According to LAK on r²SCAN geometries, an O atom (bonded to 3 Ga; 3.95 Å from the defect) at an O vacancy (charge +2; the missing O was bonded to 1 Ga and 2 Zn; nearest metals Ga at 2.2 Å, Zn at 2.4 Å, Zn at 2.6 Å, Ga at 3.2 Å and Ga at 3.5 Å) in a-InGaZnO (In:Ga:Zn = 1:4:1) (remark: such values missed their lab check; a learned potential made the glass; includes a lasting rearrangement of the glass) has a ¹⁷O quadrupolar coupling constant C_Q of 5.28 MHz.